crystal & space group & case & theory & remark & result \\
\hline
N2H4 adsorbed on bare bixbyite-structured In2O3(111) & - & molecular adsorption, coverage 0.56 nm⁻² & HSE06-D3//r2SCAN+rVV10 & - & adsorption energy (negative if bound) -1.44 eV \\
freestanding (110)-oriented tetragonal Hf0.5Zr0.5O2 (P42/nmc) thin film with a thickness of 6 cation layers & - & hkl for a 3.6 × 3.6 × 5.2 Å cell, Hf/Zr planes alternating, +2 O (peroxide) per face per 26 Å² & HSE06 on r2SCAN+rVV10 geometries & not checked against measurements; it may have no barrier to the lower form; only metastable; the k-mesh can miss a band edge & depth of the bulk conduction band minimum below the mean vacuum level of the two faces 3.28 eV \\
nickel disilicide & Fm-3m & interstitial zinc diffusion & r2SCAN meta-GGA & - & q_Bader(Zn) at the transition state 0.24 e; Zn magnetic moment at the saddle point 0.01 Bohr magnetons; V_rel (saddle point) 19.7 Å^3; nearest zinc-silicon distance at the transition state 2.29 Å; nearest zinc-nickel distance at the transition state 2.37 Å \\
amorphous oxide with a metal composition of In:Ga:Zn = 1:1:4 & - & Zn atom (bonded to 4 O; 3.80 Å from the defect) at an O vacancy (charge +2; the missing O was bonded to 1 In, 1 Ga and 2 Zn; nearest metals Zn at 2.6 Å, In at 2.6 Å, Ga at 2.7 Å, Zn at 2.8 Å and Ga at 3.2 Å) & HSE06 on r2SCAN geometries & such values missed their lab check; a learned potential made the glass & ⁶⁷Zn quadrupolar coupling constant C_Q 30.2 MHz \\
BN & F-43m & Mg on B's site next to Mg on B's site, in its lowest form at each charge & r2SCAN meta-GGA & the pair may not be bound; not checked against measurements & defect relaxation volume in charge state -2 at EF = E_VBM 21.1 Å^3; defect relaxation volume in charge state -2 at EF = E_CBM 20.0 Å^3; min. slope of formation energy vs. (001) biaxial tensile strain across orientational variants of the defect, q = -2, EF = VBM -842 meV/%; max. slope of formation energy vs. (001) biaxial tensile strain across orientational variants of the defect, q = -2, EF = VBM -745 meV/%; rate of change of the formation energy with uniaxial-stress tensile strain along [110], q = -2, Fermi energy at the valence band edge, lowest value over orientations -426 meV/%; strain coefficient of the formation energy (tension positive) for uniaxial loading along [110] with free lateral relaxation, most positive over orientations, charge -2, Fermi level at EV -324 meV/% \\
hafnium orthosilicate & I41/amd & (Si(Hf)–Si(Hf)) defect complex, charge +2, spin 1, about C1 symmetry, nucleus: Si with 4 O at 1.60 to 1.71 Å, part of the defect, 7.06 Å from the atom with the most spin & HSE06 hybrid DFT & the isotropic part lacks core polarization & A_iso(²⁹Si) 0.00 MHz; axial spin-dipolar term b of the ²⁹Si A-tensor (A∥ = a_iso + 2b) -0.05 MHz \\
Ge(111), with one H on each top Ge atom & - & reaction Ge-H* + AlMe3 → Ge-AlMe2* + CH4 (ligand exchange on a hydrogen-ended surface), 1.25 nm² cell & transition-state theory on ωB97M-V//r2SCAN+rVV10 & not checked against measurements & log₁₀ of the first-order rate constant for reaction from the adsorbed state, in s⁻¹, at 300 °C 1.8; log₁₀ of the first-order rate constant for reaction from the adsorbed state, in s⁻¹, at 400 °C 3.3 \\
H3PO4-assisted hydrolysis of the Si–H bond of the silicon cluster model SiH2(SiH3)-H in aqueous solution & - & microsolvated by 3 additional H2O, c(etchant) = 1 mol/L, direct path without an adduct & LC-ωPBE-D3(BJ)/SMD//B3LYP-D4 & this method missed its lab check & Gibbs free energy of association of the separated reactants into the reactant complex at 25 °C 31.6 kJ/mol; ΔG‡ vs. separated reactants (Si–O formation, Si–H cleavage, 3 H transfers, 25 °C) 132.2 kJ/mol; ΔGPC relative to isolated reactants (T = 25 °C) -25.6 kJ/mol \\
Ru(CH2CHCHCH2)(PhEt) adsorbed on Ru(0001) precovered with 1.3 PhEt per nm² & - & 1.59 nm² cell, PhEt: ethylbenzene & rev-vdW-DF2 & this method missed its lab check on clean surfaces; an adsorbate's ring lies on the surface, and has nearly left its metal; a bond is so stretched that an adsorbate may be little more than its pieces & change in adsorption energy relative to the clean surface (positive = weaker binding) 0.88 eV \\
4H-silicon carbide & P63mc & (Cl(C)–B(Si)) defect complex, 4H polytype, charge -1, spin 1/2, on the hexagonal site of C and the quasi-cubic site of Si, about C1 symmetry, nucleus: Si with 4 C at 1.88 to 1.89 Å, 2.68 Å from the atom with the most spin & r2SCAN on HSE06 geometries & - & Voronoi spin population of the atom 0.058 electrons \\
the reaction Ru(dmbd)(CO)3* → Ru(CH3C(CH)C(CH2)CH3)(CO)3* + H* on Al/Ru-terminated RuAl(110) & - & dmbd: 2,3-dimethylbutadiene & harmonic transition-state theory on r2SCAN+rVV10//rev-vdW-DF2 & the same calculation in rev-vdW-DF2 missed its lab check on barriers; the slab's lower magnetic state isn't used & log10 k_fwd (s⁻¹) at 200 °C 11.5; log10 k_fwd (s⁻¹) at 300 °C 11.9; log10 k_fwd (s⁻¹) at 400 °C 12.1; log10 of the reverse reaction rate per site in s⁻¹ at unit coverages and 300 °C 0.7; log10 of the reactive sticking probability at 300 °C 0.0 \\
gaseous ZrCp(OH)2 & - & name: (cyclopentadienyl)dihydroxozirconium & CCSD(T)//ωB97X-D3(BJ) & not checked against measurements & first vertical ionization energy 6.03 eV; adiabatic ionization potential 5.97 eV \\